DFT results

According to GGA-PBEsol, the potassium manganese fluoride (1 0 0) surface (space group P2$_1$/m) (8.8 Å thick film) (remark: not the ground state) has an E$_{surf}$ of 0.42 J m⁻².

According to r2SCAN+D3(BJ)-ATM, the In$_3$ScS$_6$ (0 1 0) surface (space group P2$_1$/m) (5.7 Å thick film) has an E$_{surf}$ of 0.59 J m⁻².

At the HSE level, the ZnMg$_2$S$_2$Se (1 0 0) surface (space group Cmc2$_1$) (17.9 Å thick film) shows an E$_{surf}$ of 0.57 J m⁻².

At the SevenNet-0 (machine-learned potential) level, the NiZrGe (11-20) surface (space group P6$_3$mc) (8.1 Å thick film) shows an E$_{surf}$ of 1.66 J m⁻².

At the r²SCAN level, the Cu$_9$Ca$_2$Sr (1 0 0) surface (space group C2/m) (8.4 Å thick film) shows an E$_{surf}$ of 0.97 J m⁻².

At the PET-OMat-S (machine-learned potential) level, the (001) surface of ScNbP (space group Pnma) (12.3 Å film) shows an E$_{surf}$ of 1.67 J m⁻².

According to MS-PBEl, the NaGeSb (10-10) surface (space group P6$_3$mc) (3.5 Å thick film) (remark: doubtful: it includes the strain energy of another functional's geometry) has an E$_{surf}$ of 0.38 J m⁻².

At the r2SCAN+SOC level, the (10-10) surface of Hf2Zr7 (space group P-62m) (22.4 Å film) (remark: doubtful: it includes the strain energy of another functional's geometry) shows an E$_{surf}$ of 1.84 J m⁻².